Computed values

formula; symmetry; system; method; remark; result
Co5O8 (cobalt oxide); P-3m1; -; r2SCAN+U+rVV10; the magnetic order is undecided; magnetic moment per atom 0.03 Bohr magnetons per atom
Cu18Ni4Te15 (copper nickel telluride); P4mm; -; r2SCAN meta-GGA; -; "G 16 GPa; elastic modulus 42 GPa"
CsZn4As3; P4/mmm; -; r2SCAN+rVV10; -; bulk elastic modulus 42 GPa
ZnUZr22O24N16; Pm; -; r2SCANh; -; magnetic moment per atom 0.00 Bohr magnetons per atom
ScZr2Ge3; Cmcm; -; r2SCAN meta-GGA; -; magnetic moment per atom 0.00 Bohr magnetons per atom
HfGe2 (hafnium germanide); I41/amd; -; r2SCAN meta-GGA; -; "G 74 GPa; elastic modulus 184 GPa"
RbTmHfSe4 (rubidium thulium hafnium selenide); P-1; elements: metals; r2SCAN+rVV10; -; formation energy E_f of the most favorable swap defect between two different elements 0.12 eV
Sc3Ti3N5 (scandium titanium nitride); C2/m; -; DFT (PBEsol); -; average volume per atom 11.1 A^3/atom